Calculated properties

Q: What does PBE give for orthorhombic Hf$_3$ZrCN(010) (Amm2, #38) (7.5 Å thick layer)?
A: The density of states within about 0.2 eV of the Fermi level is 0.832 states/eV per atom.

Q: What does LDA give for tetragonal CaFe$_2$PAs(100) (I4mm, #107) (7.8 Å thick layer) (remark: doubtful)?
A: The work function is 4.36 eV.

Q: What does SCAN give for Ta3Nb2 (C2/m)?
A: The density of states within about 0.4 eV of the Fermi level is 1.264 states/eV per atom.

Q: What does PBEsol give for hexagonal copper indium oxide (CuInO$_2$) (P6$_3$/mmc, #194) (-3.6% biaxial strain in the (0001) plane)?
A: The lattice constant a is 3.181 Å and the lattice constant c is 11.80 Å.

Task: estimate the r²SCAN result for Ag2As2S3Se3 (Cm) (remark: doubtful: it includes the strain energy of another functional's geometry).
Answer: formation energy -0.02 eV per atom

Task: estimate the r²SCAN result for a sheet of WMoSe4 (Pmma) (1 layer).
Answer: ionization energy 5.38 eV

Task: estimate the revPBE result for the (100) surface of matlockite (PbFCl) (P4/nmm) (6.1 Å film) (remark: doubtful: it includes the strain energy of another functional's geometry).
Answer: surface energy 0.16 J/m²

Task: estimate the PBEsol result for orthorhombic WOS(100) (Cmmm, #65) (6.9 Å thick layer).
Answer: mean distance to the nearest neighbour 2.054 Å, distance between the film's outermost nuclei 6.778 Å and shortest distance between two atoms 1.890 Å

Task: estimate the PBE result for a neutral Te vacancy (next to 2 Bi and 1 Sb) in a sheet of BiSbSeTe2 (20-atom cell) (remark: doubtful).
Answer: electron affinity 4.24 eV

Q: What does PBE give for the neutral N self-interstitial in rhombohedral ordered Zr$_{0.5}$Ti$_{0.5}$N (R$\bar{3}$m, #166) (28-atom supercell)?
A: The density of states within about 0.4 eV of the Fermi level is 0.366 states/eV per atom.

Task: estimate the PBEsol result for rhombohedral ordered LiTa$_{0.5}$Nb$_{0.5}$O$_3$(11$\bar{2}$0) (R$\bar{3}$, #148) (10.3 Å thick layer).
Answer: ionization energy 7.03 eV

Q: What does r²SCAN give for a (010)-oriented surface of monoclinic lithium aluminum gallium oxide (Li$_3$Al$_2$GaO$_6$) (C2/m, #12) (4.3 Å thick layer)?
A: The surface energy is 2.36 J/m².